Simulation summary

Task: estimate the optB88-vdW result for a neutral As vacancy (VAs) (site 3 of 3) in Al7P3As3Sb [Imm2, no. 44] (28 atoms per supercell, pure elements as reference) (remark: doubtful: it includes the strain energy of another functional's geometry).
Answer: formation energy 3.73 eV

Task: estimate the DFT (LDA) result for a neutral Ga-on-In antisite (GaIn) (site 1 of 4) in GaIn2PAs2 [P3m1, no. 156] (48 atoms per supercell, pure elements as reference) (remark: doubtful: it includes the strain energy of another functional's geometry).
Answer: formation energy -0.15 eV

Task: estimate the BEEF-vdW result for a neutral Mn-on-La antisite in LaMnGe [P4/nmm] (24-atom cell, from the pure elements) (remark: doubtful: it includes the strain energy of another functional's geometry).
Answer: formation energy 1.39 eV

Task: estimate the r2SCAN+D3(BJ)+SOC result for a neutral Cd vacancy (VCd) in ordered Cd0.25Hg0.75S0.5Te0.5 [R3m, no. 160] (32 atoms per supercell, pure elements as reference) (remark: doubtful: it includes the strain energy of another functional's geometry).
Answer: formation energy 2.01 eV

Q: What does SevenNet-l3i5 (machine-learned potential) give for a neutral Co vacancy (VCo) (site 1 of 4) in Al2Co8WTi [P3m1, no. 156] (36 atoms per supercell, pure elements as reference)?
A: The formation energy is 0.81 eV.

Task: estimate the PET-OMAD-S (machine-learned potential) result for a neutral Sn-on-Ag antisite (SnAg) in SnAg2Mg [P4/mmm, no. 123] (32 atoms per supercell, pure elements as reference).
Answer: formation energy 0.41 eV

Task: estimate the DFT-PBEsol result for a neutral Ni vacancy in Y5Ni2As [Fmmm] (32-atom cell, from the pure elements).
Answer: formation energy 1.55 eV

Q: What does DFT-HSE06 give for a neutral Ti vacancy (VTi) in AlCoTi [I4mm, no. 107] (27 atoms per supercell, pure elements as reference) (remark: doubtful: it includes the strain energy of another functional's geometry)?
A: The formation energy is 2.04 eV.

Q: What does DFT-r2SCAN give for a neutral Sn interstitial in PdSnS [Pca21] (24-atom cell, from the pure elements)?
A: The formation energy is 4.27 eV.

Q: What does SOGGA give for a neutral Sb-on-Bi antisite (SbBi) in BiZnSrSb [C2/m, no. 12] (32 atoms per supercell, pure elements as reference) (remark: doubtful: it includes the strain energy of another functional's geometry)?
A: The formation energy is -0.05 eV.

Q: What does DFT-HSE06 give for a neutral As vacancy (VAs) (8-fold site) in NpAs2 [P4/nmm, no. 129] (supercell size: 24 atoms, chemical potential limit: As-rich) (remark: doubtful: it includes the strain energy of another functional's geometry)?
A: The formation energy is 1.15 eV.

Q: What does DFT-PBEsol give for a neutral Al vacancy (VAl) in AlGaInN3 [P3m1, no. 156] (24 atoms per supercell, pure elements as reference) (remark: doubtful: the cell isn't fully relaxed)?
A: The formation energy is 8.48 eV.

Task: estimate the DFT-PBEsol result for a neutral Tl vacancy in Tl2ZnSiTe4 [I-42m] (32-atom cell, from the pure elements).
Answer: formation energy 0.96 eV

Task: estimate the optB88-vdW result for a neutral Hf vacancy (VHf) (site 6 of 6) in TiHf6C5N2 [Cm, no. 8] (42 atoms per supercell, pure elements as reference) (remark: doubtful: it includes the strain energy of another functional's geometry).
Answer: formation energy 6.47 eV

Q: What does DFT-r2SCAN give for a neutral In-on-Y antisite (InY) in In5CuY [P4/mmm, no. 123] (28 atoms per supercell, pure elements as reference) (remark: doubtful)?
A: The formation energy is 2.65 eV.

Task: estimate the PET-OMAD-S (machine-learned potential) result for a neutral Zn vacancy (VZn) in ordered Cd0.5Hg0.25Zn0.25Te [Pmm2, no. 25] (32 atoms per supercell, pure elements as reference).
Answer: formation energy 1.97 eV

Task: estimate the DFT-HSE06 result for a neutral Ti vacancy in TiTaPt2Al4 [Pmm2] (32-atom cell, from the pure elements) (remark: doubtful: it includes the strain energy of another functional's geometry).
Answer: formation energy 1.42 eV

Q: What does DFT-HSE06 give for a neutral Ga vacancy (VGa) (site 6 of 7) in Ga7PAs2Sb4 [Imm2, no. 44] (28 atoms per supercell, pure elements as reference) (remark: doubtful: it includes the strain energy of another functional's geometry)?
A: The formation energy is 4.05 eV.

Q: What does DFT-PBEsol give for a neutral H interstitial in La2Sc2In2O [I4/mmm] (35-atom cell, from the pure elements)?
A: The formation energy is -0.91 eV.

Q: What does MACE-MPA-0 (machine-learned potential) give for a neutral C-on-N antisite (next to 4 Ta) in Ta3NbC2N2 [P3m1] (32-atom cell, from the pure elements) (remark: doubtful: it relaxed to a cell whose proportions differ from the given one's by over 8%)?
A: The formation energy is 1.13 eV.

Q: What does BLYP give for a neutral In vacancy (VIn) (site 2 of 4) in ordered In0.875Ga0.125P0.5As0.5 [Pmm2, no. 25] (32 atoms per supercell, pure elements as reference) (remark: doubtful: it includes the strain energy of another functional's geometry)?
A: The formation energy is 2.29 eV.

Task: estimate the DFT-HSE06 result for a neutral Ge vacancy (VGe) (next to 1 Ge and 4 Ru) in RhRu3La2Ge4 [P-4m2, no. 115] (30 atoms per supercell, pure elements as reference) (remark: doubtful: it includes the strain energy of another functional's geometry).
Answer: formation energy 4.79 eV

Q: What does optB88-vdW give for a neutral native Sr interstitial (Sr(i)) in LaSrAs2O8 [I-4, no. 82] (24 atoms per supercell, pure elements as reference) (remark: doubtful: it includes the strain energy of another functional's geometry)?
A: The formation energy is -4.22 eV.

Q: What does DFT-HSE06 give for a neutral F vacancy (3-fold site) in ScNiF5 [C2/c] (28-atom cell, from the pure elements) (remark: not the ground state; doubtful: it includes the strain energy of another functional's geometry)?
A: The formation energy is 5.12 eV.

Q: What does DFT-PBEsol give for a neutral Au vacancy (VAu) in AuLaBaTe3 [Cmcm, no. 63] (36 atoms per supercell, pure elements as reference)?
A: The formation energy is 0.91 eV.

Q: What does r2SCAN+SOC give for a neutral interstitial H atom (H(i)) in Nb3C2 [R-3c, no. 167] (supercell size: 40 atoms, chemical potential limit: C-rich) (remark: doubtful: it includes the strain energy of another functional's geometry)?
A: The formation energy is -0.22 eV.

Task: estimate the DFT-HSE06 result for a neutral native Hf interstitial (Hf(i)) in AuCo2Hf5 [I4/mcm, no. 140] (32 atoms per supercell, pure elements as reference) (remark: doubtful: it includes the strain energy of another functional's geometry).
Answer: formation energy 2.79 eV

Task: estimate the optPBE-vdW result for a neutral Y vacancy (VY) (next to 3 Pt and 3 Se) in Pt3Y8PSe4 [R-3m, no. 166] (32 atoms per supercell, pure elements as reference) (remark: doubtful: it includes the strain energy of another functional's geometry).
Answer: formation energy 2.04 eV

Q: What does DFT-HSE06 give for a neutral Zr vacancy (VZr) in WZrBaN4 [P21/m, no. 11] (28 atoms per supercell, pure elements as reference)?
A: The formation energy is 11.00 eV.

Q: What does DFT-r2SCAN give for a neutral Al vacancy (VAl) (next to 3 Cu and 3 Pt) in Al6CuNiPt2 [P3m1, no. 156] (30 atoms per supercell, pure elements as reference)?
A: The formation energy is 1.73 eV.

Q: What does r2SCAN+D3(BJ)-ATM give for a neutral interstitial O atom (O(i)) in Ru2Mg2P [C2/m, no. 12] (30 atoms per supercell, pure elements as reference)?
A: The formation energy is -2.34 eV.

Task: estimate the MACE-MPA-0 (machine-learned potential) result for a neutral Se-on-Pb antisite (SePb) (site 2 of 2) in Pb6SSe3Te2 [C2/m, no. 12] (36 atoms per supercell, pure elements as reference).
Answer: formation energy 1.68 eV